First-principles data

When La on Hf's site next to Ta on Hf's site in monoclinic HfO2 (P21/c) (charge +1, spin 1/2, about C1 symmetry) is calculated with HSE, the net spin on all the Hf atoms is -0.03 electrons, the net spin on all the La atoms is 0.02 electrons, the net spin on all the O atoms is 1.01 electrons and the net spin on all the Ta atoms is 0.00 electrons.